W2Re4B3 in Pbcn by r2SCAN meta-GGA => density 16.91 g/cm³, cohesive energy 7.20 eV/atom, states at Fermi level 0.503 per eV per atom